r²SCAN gives CaPd5C3 (space group P21/c) (remark: the magnetic order is undecided) a magnetic moment of 0.08 μB per atom. r²SCAN predicts that BaZrS3 (barium zirconium sulfide) (space group Cmcm, orthorhombic) has a magnetic moment of 0.00 μB per atom. r²SCAN gives Ba2CuTaTe5 (space group P1) a magnetic moment of 0.00 μB per atom. r²SCAN+rVV10 predicts that CaSn2As2 (space group R-3m, rhombohedral) has a magnetic moment of 0.00 μB per atom. LDA gives Co5Ni2In11 (space group P1, triclinic) (remark: the magnetic order is undecided) a magnetic moment of 0.00 μB per atom. HSE predicts that Cs2LiCu3F12 (space group R-3m, rhombohedral) has a magnetic moment of 0.00 μB per atom. r²SCAN+rVV10 predicts that Ba2MnAuTe2F3 (space group P-3m1, trigonal) has a magnetic moment of 0.00 μB per atom. r²SCAN+rVV10 predicts that ThFe3Co2 (space group P6/mmm, hexagonal) has a magnetic moment of 1.68 μB per atom. r²SCAN predicts that Au (gold) has a magnetic moment of 0.00 μB per atom. r²SCAN gives Pb7C2 (space group Pmma, orthorhombic) a magnetic moment of 0.00 μB per atom. r²SCAN+rVV10 predicts that Cd2AsSe4F (space group Pnnm, orthorhombic) has a magnetic moment of 0.00 μB per atom. r²SCAN gives Fe4AlGeO8 (space group R3) a magnetic moment of 1.21 μB per atom. r²SCAN gives CaCuZnMnSe4 (space group Pm, monoclinic) a magnetic moment of 0.00 μB per atom. r²SCAN+rVV10 gives MgTi2Te4 (space group Fd-3m, cubic) a magnetic moment of 0.29 μB per atom. r²SCAN predicts that MgIn2Ga (space group Cmc21, orthorhombic) has a magnetic moment of 0.00 μB per atom. r²SCAN gives Ba3Zn3Bi4 (space group Pnna, orthorhombic) a magnetic moment of 0.00 μB per atom. r²SCAN gives Cu2GeTeSe2 (space group Imm2, orthorhombic) a magnetic moment of 0.00 μB per atom. r²SCAN predicts that Cs4Bi3O2F15 (space group Pmm2, orthorhombic) has a magnetic moment of 0.00 μB per atom. r²SCAN gives MnPdGe2 (space group Pmn21, orthorhombic) a magnetic moment of 0.74 μB per atom. r²SCAN predicts that Fe2ZnAl3 (space group I4122, tetragonal) has a magnetic moment of 0.00 μB per atom. r²SCAN gives Fe3Ga2Te6 (space group P-3m1) a magnetic moment of 0.00 μB per atom. r²SCAN gives Na2TcPb (space group F-43m) a magnetic moment of 0.00 μB per atom. r²SCAN gives NiSi2O6 (space group P42/mnm, tetragonal) a magnetic moment of 0.00 μB per atom. r²SCAN+rVV10 gives PtIrBr7 (space group C2221, orthorhombic) a magnetic moment of 0.00 μB per atom. r²SCAN+rVV10 gives AgZn2GaS4 (space group Pmn21, orthorhombic) a magnetic moment of 0.00 μB per atom. r²SCAN+rVV10 predicts that MoCoPd3P5 (space group P4/nmm, tetragonal) has a magnetic moment of 0.00 μB per atom. r²SCAN predicts that ThIrCu (space group Pnma) has a magnetic moment of 0.00 μB per atom. r²SCAN predicts that Sr2NbMoO6 (space group I4/m) has a magnetic moment of 0.00 μB per atom. r²SCAN gives Ti3Nb2Fe7 (space group P-3m1, trigonal) a magnetic moment of 1.02 μB per atom. HSE predicts that TlMg2OsO6 (space group P-31c) has a magnetic moment of 0.00 μB per atom. r²SCAN gives La2TiN3 (space group Immm, orthorhombic) a magnetic moment of 0.00 μB per atom. r²SCAN predicts that NiAl2ZrN4 (space group Pm, monoclinic) has a magnetic moment of 0.00 μB per atom.